DFT results

Formula; Symmetry; Functional; E_f [eV per atom]
BaLa3Ga5Al; Amm2; r2SCAN; -0.66